| Formula | Symmetry | System | Functional | Remark | Result | expt. |
|---|---|---|---|---|---|---|
| WIr | Pnma | - | DFT-PBE | - | net spin moment 0.0 μ_B/atom | - |
| Na2BiSb | P212121 | - | hybrid DFT (HSE06) | - | calculated E$_{gap}$ 0.6 eV | - |
| monoclinic HfO2 | P21/c | no spin | DFT-PBE | - | calculated E$_{gap}$ 4.0 eV | HfO2 (monoclinic, P21/c): band gap = 5.7 eV |
| Y$_2$GeTe$_4$ | R$\bar{3}$m, rhombohedral | - | hybrid DFT (HSE06) | - | calculated direct band gap 1.65 eV | - |
| Ge$_5$Sb$_2$Te$_5$ | Cm, monoclinic | - | r²SCAN+D4 | - | crystal density 6.07 g cm⁻³ | - |
| Co$_2$N | Pnnm, orthorhombic | - | r²SCAN+rVV10 | - | net spin moment 0.0 μ_B/atom | - |
| Ag$_4$BaTeSe$_2$ | Cmcm, orthorhombic | temperature: 300, doping: 20 | a constant relaxation time in r²SCAN with spin-orbit coupling | - | constant-relaxation-time thermoelectric power for 10²⁰ electrons/cm³ at 300 K -23 μV K⁻¹; CRTA Seebeck coefficient α at a p-type carrier density of 10²⁰ cm⁻³ and 300 K 75 μV K⁻¹ | - |
| La2CoMnO6 | C2/m | - | r²SCAN+U | - | V/N 12 Å³ per atom | - |
| Ni$_5$CaSi$_3$ | Cmcm, orthorhombic | - | DFT (r2SCAN) | - | crystal density 5.67 g cm⁻³; formation energy ΔE$_{cp}$ relative to the most competing phases -30 meV per atom; E$_{coh}$ 4.97 eV atom⁻¹; Fermi-level density of states 0.43 per eV per atom | - |
| RbAs2F7 | C2/m | - | DFT (r2SCAN) | - | net spin moment 0.0 μ_B/atom | - |
| Cr2I3Cl3 | P1 | - | r²SCAN+rVV10 | - | maximum atomic magnetic moment μ$_{max}$ 2.81 μ_B; magnetisation μ$_{0M}$ 0.30 T; ferromagnetic stabilization energy relative to the lowest competing magnetic order 3 meV per magnetic atom | - |
| V$_2$MgO$_6$ | C2, monoclinic | - | DFT (r2SCAN) | - | formation energy per atom -2.6 eV atom⁻¹ | V2MgO6 (C2/m): formation enthalpy = -2200.5 kJ/mol, or -2.5341 eV/atom (298 K) |
| Ni$_2$BaSb$_2$ | P4/nmm, tetragonal | - | DFT (r2SCAN) | - | crystal density 7.53 g cm⁻³; E$_{coh}$ 3.85 eV atom⁻¹; Fermi-level density of states 0.661 per eV per atom | - |
| FeMgO$_2$ | I4$_1$/amd, tetragonal | - | PBE+U | - | formation energy per atom -2.2 eV atom⁻¹ | - |
| LuPmO$_3$ | Cm, monoclinic | - | DFT (r2SCAN) | 4f levels left out | calculated E$_{gap}$ 4.2 eV | - |
| Na3FeF6 | P21/c | - | DFT (r2SCAN) | - | largest altermagnetic splitting between spin-up and spin-down bands 0.02 eV; avg. altermagnetic splitting ΔE$_{avg}$ 0.006 eV; E(lowest non-altermagnetic order) − E(lowest altermagnetic order) 0.0 meV per magnetic atom | - |